BaAl4 (I4/mmm): theory against experiment

Melting point
- measured: 1090 °C, or 1363 K
- measured: 1097 °C, or 1370 K
- measured: 1104 °C, or 1377 K (BaAl4 type)
- calculated, r2SCAN: 1308 K
- calculated, PBEsol: 1264 K

Lattice constant a
- measured: 4.54 Å (body-centred tetragonal)
- measured: 4.57 Å (Al4Ba type)
- measured: 4.539 Å (tetragonal)
- calculated, PBE: 4.58 Å
- calculated, r2SCAN: 4.559 Å
- calculated, LDA: 4.477 Å
- calculated, PBEsol: 4.519 Å

Lattice constant c
- measured: 11.16 Å (body-centred tetragonal)
- calculated, PBEsol: 11.24 Å
- calculated, LDA: 11.18 Å
- calculated, PBE: 11.32 Å
- calculated, r2SCAN: 11.33 Å

Density
- measured: 3.54 g/cm³ (X-ray density)
- calculated, r2SCAN: 3.45 g/cm³
- calculated, LDA: 3.635 g/cm³
- calculated, r2SCAN+rVV10: 3.48 g/cm³
- calculated, PBE: 3.428 g/cm³
- calculated, PBEsol: 3.55 g/cm³

Formation energy
- measured: -28 kcal/mol, or -0.243 eV/atom (formation enthalpy, 298 K)
- calculated, MACE-MPA-0 (machine-learned potential): -0.241 eV/atom
- calculated, r2SCAN+rVV10: -0.285 eV/atom
- calculated, PET-OMat-S (machine-learned potential): -0.241 eV/atom
- calculated, PBEsol: -0.247 eV/atom
- calculated, PBE: -0.249 eV/atom
- calculated, SevenNet-0 (machine-learned potential): -0.264 eV/atom
- calculated, LDA: -0.269 eV/atom
- calculated, the RPA on formation and cohesion (on PBEsol's orbitals): -0.32 eV/atom
- calculated, the RPA on formation and cohesion (on r2SCAN's orbitals): -0.34 eV/atom
- calculated, PET-OMAD-S (machine-learned potential): -0.22 eV/atom
- calculated, RPBE: -0.24 eV/atom
- calculated, r2SCAN: -0.28 eV/atom